formula; space group; case; measured; method; remark; result
TaNb2N3; No. 187; neutral vacancy on the Nb sublattice, 24-atom supercell; -; DFT-PBE; -; electronic DOS in a window of about ±0.4 eV centered on the Fermi energy 0.298 states/eV per atom
Ge3Si3P4As2; -; ultrathin sheet; -; DFT-PBE; doubtful; electron affinity (EA) 3.98 eV
Cu3Au-type ScIr3(111) surface; -; 9.0-Å-thick slab; -; DFT-PBE; doubtful: it includes the strain energy of another functional's geometry; surface formation energy 2.21 J m⁻²
Ga3AlAs4; No. 8; -; -; DFT-PBE; -; "a-axis lattice constant 15.10 Å; b-axis lattice constant 4.064 Å; c-axis length 7.037 Å"
Ta2Nb3P5; No. 187; neutral vacancy on the P sublattice (site 3 of 3), 30-site supercell, all Δμ = 0 relative to the elemental phases; -; AM05; doubtful: it includes the strain energy of another functional's geometry; energy of formation 4.20 eV
MgMnSeTe; No. 6; Ga at the Mn position, 1 of 8 replaced; -; DFT-PBEsol; -; "a-axis lattice constant 6.853 Å; b-axis lattice constant 3.964 Å; c-axis length 6.887 Å; mean distance between the dopant and its 6 nearest neighbours 2.840 Å; relative change in volume per atom 0.552 %"
In2AlNP2(11-20) surface; No. 156; 5.8-Å-thick slab; -; MACE-MPA-0 (machine-learned potential); -; surface formation energy 0.69 J m⁻²
Bi2O2Se(101) surface; No. 139; 11.1-Å-thick slab; Bi2O2Se (I4/mmm): ionisation energy = 5.1 eV (n-type, valence band level); revPBE+D3(BJ); -; ionization energy 4.24 eV
AgAuSn; No. 107; -; -; DFT-PBEsol; doubtful; mean magnitude of the group velocity on the Fermi surface 9.914 10⁵ m/s
HfNbCN; R3m; (11-20) surface, 8.0 Å film; -; PET-OMAD-S (machine-learned potential); -; surface formation energy 3.07 J m⁻²
Ge3Si; No. 44; neutral vacancy on the Ge sublattice (next to 2 Ge and 2 Si), 32-site supercell, μ_Ge at the Ge-rich limit; -; DFT-PBEsol; doubtful; energy of formation 2.57 eV
TaNbP2(010) surface; No. 25; 14.9-Å-thick slab; -; DFT-r2SCAN; -; "average distance from each atom to its closest neighbor 2.489 Å; separation of the film's two opposite outermost atomic planes 13.41 Å; minimum interatomic distance 2.376 Å"
AlB2N3; No. 44; C at the N position (4-fold site), 1 of 15 replaced; -; mBJ; -; theoretical gap between the highest occupied and lowest unoccupied levels 2.259 eV
TaWS4; No. 6; -; -; r2SCAN+D3(BJ); -; enthalpy of formation -1.11 eV atom⁻¹
La6In8GaGe; No. 87; -; -; DFT-PBEsol; -; enthalpy of formation -0.61 eV atom⁻¹
hcp Ni(10-10) surface; -; 10.6-Å-thick slab; -; r2SCAN+rVV10; -; "electronic DOS in a window of about ±0.2 eV centered on the Fermi energy 1.482 states/eV per atom; spin polarisation of the electronic states near the Fermi level -82.50 %; maximum local spin moment 0.858 μB"
beta-Ga2Se3(010) surface; -; 5.8-Å-thick slab; -; DFT-PBEsol; -; surface formation energy 0.40 J m⁻²
HfNbSnS6; No. 156; P at the S position (site 5 of 6), 1 of 24 replaced; -; DFT (LDA); doubtful: it includes the strain energy of another functional's geometry; energy of substitution 1.47 eV
ScGaN2; No. 59; -; -; DFT-HSE06; -; theoretical electronic band gap 2.68 eV
Mo4S3Se3Te2; No. 156; Sb at the Mo position (site 2 of 4), 8.33% Sb substitution; -; r2SCAN+D3(BJ); -; "a-axis lattice constant 3.366 Å; c-axis length 25.84 Å; mean distance between the dopant and its 6 nearest neighbours 2.638 Å; relative change in volume per atom 2.725 %"
Al2GaP2As(11-20) surface; No. 156; 5.9-Å-thick slab; -; CHGNet 0.3.0+D3(BJ) (machine-learned potential); -; surface formation energy 0.75 J m⁻²
Si-I; -; neutral interstitial O, 32-site supercell, all Δμ = 0 relative to the elemental phases; -; SevenNet-l3i5 (machine-learned potential); -; energy of formation -1.87 eV
cubic BaF2; No. 225; La at the Ba position, 1 of 8 replaced; -; DFT-PBEsol; doubtful; "net spin magnetic moment per cell 0.111 μB; maximum local spin moment 0.004 μB"
HfZrNbN3; No. 42; -; -; DFT-PBEsol; -; electronic DOS in a window of about ±0.4 eV centered on the Fermi energy 0.380 states/eV per atom
Ti2N2O; No. 36; -; -; DFT-PBEsol; -; theoretical electronic band gap 2.12 eV
β-SnF2; P212121; (001) surface, 16.5 Å film; -; DFT-PBEsol; -; theoretical electronic band gap 3.34 eV
Ag3TaS2Te2; No. 35; -; -; DFT-PBE; -; "density ρ 5.517 g/cm^3; average distance from each atom to its closest neighbor 2.517 Å; a-axis lattice constant 8.536 Å; b-axis lattice constant 9.255 Å; c-axis length 6.278 Å; mean interatomic distance between silver and its 6 nearest neighbouring atoms 2.831 Å"
1T-HfSe2; P-3m1; -; -; rVV10; -; average volume per atom 25.9 A^3/atom
Li2TaNbO6; No. 146; -; -; RPBE; doubtful: it includes the strain energy of another functional's geometry; mixing energy relative to LiNbO3 and LiTaO3 in the R3c structure 2.498 meV/atom
HfZrSi2O8; No. 82; Cl at the O position (site 1 of 2), 1 of 16 replaced; -; SevenNet-l3i5 (machine-learned potential); -; energy of substitution 4.40 eV
RbKBrI; P4/mmm; -; -; PET-OMat-S (machine-learned potential); -; average volume per atom 45.3 A^3/atom
Cu3TaSeS3; R3m; -; -; PET-OMAD-S+D3(BJ) (machine-learned potential); -; "transverse elastic wave velocity in the polycrystal 2.120 km/s; Debye characteristic temperature from elastic data 261.9 K"